Simulation summary

At the vdW-DF3-opt1 level, a (11-20)-oriented slab of GaGeMg4Pt2 (thickness: approx. 11 Å, indexing: ordered cell, substitution: Hg for outermost Mg) (remark: doubtful) shows a density of states within about 0.2 eV of the Fermi level of 0.342 states/eV per atom.

At the WC level, the (001) Hf2N2Ti surface (C2/m) (thickness t = 22.5 Å) shows a density of states within about 0.2 eV of the Fermi level of 0.494 states/eV per atom.

According to vdW-DF-C09, the (101) CoSn2 surface (I4/mcm) (thickness t = 8.2 Å) has a density of states within about 0.2 eV of the Fermi level of 0.705 states/eV per atom.

At the TM level, full-Heusler HfNi2Sn (Fm-3m) shows a density of states within about 0.2 eV of the Fermi level of 0.522 states/eV per atom and a mean Fermi velocity of 3.921 10⁵ m/s.